Calculated properties

hexagonal Al2 La6 Ni1 (P-62m, #189) by r²SCAN => small-sphere absorption in water over the 400–700 nm range 17 μm²/μm³, small-sphere absorption in water over the 700–1350 nm range 3.8 μm²/μm³
monoclinic C7 Nb10 (C2/m, #12) by r²SCAN => closest Nb–C contact distance 2.11 angstrom
rhombohedral La3 Np1 Rb3 Se8 (R-3m, #166) by r2SCAN+rVV10 shifted to the HSE06 gap => refractive index in the long-wavelength limit 2.17, electronic contribution to the dielectric constant 4.71, n(589 nm) 2.29, long-wavelength birefringence 0.161, birefringence at 589 nm 0.215, direct absorption onset at α = 1 μm⁻¹ 2.64 eV
orthorhombic B1 Pt2 (Pnnm, #58) by r²SCAN => N(EF) 0.20 per eV per atom
monoclinic I1 Mg2 Na2 O6 (C2/m, #12) by r²SCAN => net magnetization 0.086 T, Fermi-level spin polarization 48 %
C8H8Cl2N4 (P-1) by r2SCAN+rVV10 => Cl 3p orbital occupancy per atom 5.0, occupied Cl 3p band centre relative to the VBM -3.00 eV
Zr4TaZn3 (P4/mmm) by r²SCAN => theoretical band gap with SOC 0.00 eV
orthorhombic Eu1 S3 Zr1 (Pnma, #62) by r²SCAN => shear elastic modulus 34.6 GPa, elastic modulus 86.9 GPa, Poisson's ratio σ 0.26, density ρ 5.09 g/cm3, hydrostatic bulk modulus 57.9 GPa, elastic anisotropy (universal index) 0.82
tetragonal Au4 Ga1 La2 Zn3 (P-4m2, #115) by r²SCAN (remark: metallic, and in good metals electrons carry most of the heat) => Pugh ratio (K/G) 8.97, compressional wave velocity 3.24 km/s, shear-wave speed cs 1.01 km/s, Debye sound velocity vD 1.15 km/s, Debye temperature (ΘD) 124 K, κL,min 0.39 W/(m·K)
rhombohedral Ac3 K4 O8 Pu1 (R-3m, #166) by r2SCAN shifted to the HSE06 gap => refractive index in the long-wavelength limit 1.85, electronic contribution to the dielectric constant 3.43, n(589 nm) 1.90, long-wavelength birefringence 0.105, birefringence at 589 nm 0.134, direct absorption onset at α = 1 μm⁻¹ 2.58 eV
CuAu5 (C2/m) by r²SCAN => real part of the dielectric constant at a wavelength of 633 nm -8.5, optical dielectric constant (imaginary part, 633 nm) 4.6
rhombohedral Cl18 In2 Nb6 V1 (R-3, #148) by r2SCAN+U => elastic stiffness constant C11 46.4 GPa, elastic stiffness constant C12 24.2 GPa, elastic stiffness constant C13 19.6 GPa, elastic stiffness constant C33 66.9 GPa, elastic stiffness constant C44 21.2 GPa, elastic stiffness constant C14 -3.2 GPa
monoclinic C7H8O (P2_1, #4) by r2SCAN+rVV10 => shear elastic modulus 6.0 GPa, elastic modulus 15.2 GPa, Poisson's ratio σ 0.27, density ρ 1.27 g/cm3, hydrostatic bulk modulus 10.5 GPa, elastic anisotropy (universal index) 2.1
tetragonal In1 Li2 S4 Tl1 (I-4, #82) by r²SCAN => S 3p orbital occupancy per atom 4.8, occupied S 3p band centre relative to the VBM -1.51 eV
Sr2Pt4Ge3P (P-4m2) by r²SCAN => Pt 5d orbital occupancy per atom 9.0, centre of gravity of the occupied Pt 5d states with respect to the Fermi energy -3.85 eV, Ge 4s orbital occupancy per atom 1.6, centre of gravity of the occupied Ge 4s states with respect to the Fermi energy -9.07 eV, Ge 4p orbital occupancy per atom 3.0, centre of gravity of the occupied Ge 4p states with respect to the Fermi energy -3.76 eV
orthorhombic La1 Pd2 Zn1 (Pnma, #62) by r²SCAN => lanthanum 5d density of states at the Fermi energy per eV per lanthanum atom 0.89, lanthanum 4f density of states at the Fermi energy per eV per lanthanum atom 0.091, palladium 4d density of states at the Fermi energy per eV per palladium atom 0.14, zinc 3d density of states at the Fermi energy per eV per zinc atom 0.011
monoclinic Ce2 Rb3 Te6 Y1 (C2/m, #12) by r2SCAN+rVV10 => V/N 38.8 Å^3/atom
monoclinic Fe1 Te1 Y3 (P2_1/m, #11) by r2SCAN+rVV10 => EFG tensor eigenvalue Vzz for Fe 3.37 ×10²¹ V/m², η of the EFG at Fe 0.54, EFG tensor eigenvalue Vzz for Te -7.77 ×10²¹ V/m², η of the EFG at Te 0.28
tetragonal N1 Pt1 Ti3 (I4/mcm, #140) by r²SCAN => theoretical band gap with SOC 0.00 eV
tetragonal B2 Mo3 (P4/mbm, #127) by r²SCAN => plasma energy 5.75 eV, RMS Fermi velocity 5.59 ×10⁵ m/s, bulk resistivity × electron mean free path 8.96 ×10⁻¹⁶ Ω m², smallest intraband plasma frequency 5.11 eV, ωp,max 6.04 eV, product of bulk resistivity and mean free path (ρ0λ) along the optimal axis 8.41 ×10⁻¹⁶ Ω m²
monoclinic Al1 Cu6 Sr2 Zn1 (C2/m, #12) by r²SCAN => strontium 4d density of states at the Fermi energy per eV per strontium atom 0.56, copper 3d density of states at the Fermi energy per eV per copper atom 0.093, zinc 3d density of states at the Fermi energy per eV per zinc atom 0.008, aluminum 3p density of states at the Fermi energy per eV per aluminum atom 0.66
triclinic Fe7 Ga12 (P-1, #2) by r²SCAN => plasma energy 3.77 eV, RMS Fermi velocity 4.29 ×10⁵ m/s, bulk resistivity × electron mean free path 19.2 ×10⁻¹⁶ Ω m², smallest intraband plasma frequency 3.39 eV, ωp,max 4.15 eV, product of bulk resistivity and mean free path (ρ0λ) along the optimal axis 16.4 ×10⁻¹⁶ Ω m²
monoclinic As1 Mn1 O6 Pd1 (C2/c, #15) by r2SCAN+U => slope of Eg versus pressure 16.5 meV/GPa, theoretical band gap volume deformation potential -2.71 eV, theoretical change in the smallest direct energy gap per unit volumetric strain -3.10 eV, log-log slope of magnetic moment versus volume 0.44, hydrostatic bulk modulus 165 GPa
orthorhombic Ag1 Br5 Cs2 Rb1 (Cmc2_1, #36) by r2SCAN+rVV10 => closest Ag–Br contact distance 2.57 angstrom, closest Rb–Br contact distance 3.46 angstrom, closest Cs–Br contact distance 3.51 angstrom
orthorhombic C1 La5 O4 (Immm, #71) by r²SCAN => lanthanum 5d density of states at the Fermi energy per eV per lanthanum atom 0.48, lanthanum 4f density of states at the Fermi energy per eV per lanthanum atom 0.12, carbon 2p density of states at the Fermi energy per eV per carbon atom 0.18, oxygen 2p density of states at the Fermi energy per eV per oxygen atom 0.039
tetragonal F1 Mg1 Sb1 Sr1 (P4/nmm, #129) by r²SCAN => effective hole mass parallel to the ab plane 0.36 m₀
monoclinic La1 Pm2 Rb3 Te6 (C2/m, #12) by r2SCAN+rVV10 => closest Pm–Te contact distance 3.18 angstrom, closest La–Te contact distance 3.23 angstrom, closest Rb–Te contact distance 3.60 angstrom
monoclinic Ba2 In1 Pd2 (C2/c, #15) by r²SCAN => small-sphere absorption in water over the 400–700 nm range 25 μm²/μm³, small-sphere absorption in water over the 700–1350 nm range 6.1 μm²/μm³
tetragonal Ca1 P2 Sn2 Sr1 (P4mm, #99) by r2SCAN+rVV10 => elastic stiffness constant C11 81.7 GPa, elastic stiffness constant C12 53.9 GPa, elastic stiffness constant C13 14.1 GPa, elastic stiffness constant C33 124 GPa, elastic stiffness constant C44 23.3 GPa, elastic stiffness constant C66 49.6 GPa
Ra2Cu2PuS5 (C2/m) by r2SCAN+rVV10 => V/N 23.9 Å^3/atom
monoclinic B2 Mo1 O6 (C2, #5) by r²SCAN => me*[010] 2.7 m₀, effective mass of electrons at an angle of 6° to the normal of the (100) plane 3.4 m₀, conduction-band effective mass at 6° from the c axis 13 m₀
rhombohedral La1 Ni1 Pt1 Zn1 (R3m, #160) by r²SCAN => bare intraband plasma frequency ħω_p 4.13 eV, lowest principal unscreened plasma frequency 3.10 eV, lowest plasmon energy 8.42 eV, localized surface plasmon resonance quality factor −ε1/ε2 at 633 nm 0.29, solar absorptance of an opaque sample 40 %, luminous transmittance of a 10 nm thick film 26 %